Computed values

Within DFT (r2SCAN), YHf4Co5 in P4/mmm is found to have a V/N of 16.5 Å3/atom.
TiMo2Al2 in P4/mbm was studied in DFT (r2SCAN), where its V/N equals 15.5 Å3/atom.
Within DFT (r2SCAN), BaMg2SbBi in Cm is found to have a V/N of 33.3 Å3/atom.
InB4N5 in Cm was studied in DFT (PBEsol) (remark: doubtful: it relaxed to a cell whose proportions differ from the given one's by over 8%), where its V/N equals 7.3 Å3/atom.
Within MACE-MPA-0 (machine-learned potential), Cs2CdNiF6 in Fm-3m (remark: not the ground state) is found to have a V/N of 17.1 Å3/atom.
TiW2Al9 in Fmmm was studied in EAM (force field), where its V/N equals 16.8 Å3/atom.
MgCdHg2S4 in I-42m was studied in hybrid DFT (HSE06), where its V/N equals 25.0 Å3/atom.
Within rVV10, ordered ZrS0.5Se0.5Te in Pm is found to have a V/N of 28.1 Å3/atom.